First-principles data

diamond cubic Si (space group Fd-3m), Pt on Si's site next to Te on Si's site, charge +2, atom: Te with 3 Si at 2.57 to 2.59 Å and 1 Pt at 2.59 Å, part of the defect | HSE06 ΔSCF on r2SCAN geometries (remark: such values missed their lab check, which had only other elements; one k-point can split like atoms by about 0.3 eV) | ΔEB(Te 3d) relative to Te_Si (q = +2) -0.52 eV
cadmium telluride, Ag_{Cd}-In_{Cd} associate, charge 0, atom: Te with 1 In at 2.80 Å, 1 Ag at 2.82 Å and 2 Cd at 2.85 to 2.86 Å, 2.8 Å from the defect | HSE06 ΔSCF on r2SCAN geometries (remark: such values missed their lab check, which had only other elements) | Te 3d core-electron binding energy shift (ΔCEBE) relative to the pristine lattice 0.13 eV
CuAu-I ordered In₀.₅Ga₀.₅As (space group P-4m2, tetragonal), C_{As}-Te_{As} associate, In and Ga in alternate (001) planes (the real alloy is mostly random), charge 0, atom: Te with 2 Ga at 2.74 to 2.85 Å and 2 In at 2.84 Å, part of the defect | HSE06 ΔSCF on r2SCAN geometries (remark: such values missed their lab check, which had only other elements; one k-point can split like atoms by about 0.3 eV) | ΔEB(Te 3d) relative to Te_As (q = +1) -0.34 eV
zinc-blende GaAs (space group F-43m), Te on As's site next to interstitial H, charge 0, atom: Te with 4 Ga at 2.64 to 3.20 Å, part of the defect | r2SCAN ΔSCF (remark: such values missed their lab check, which had only other elements; one k-point can split like atoms by about 0.3 eV) | ΔEB(Te 3d) relative to Te_As (q = +1) -0.65 eV | initial-state Te 3d binding-energy shift with respect to the Te_As defect with charge +1 -0.67 eV | final-state screening term in ΔEB(Te 3d) relative to Te_As(q = +1) 0.02 eV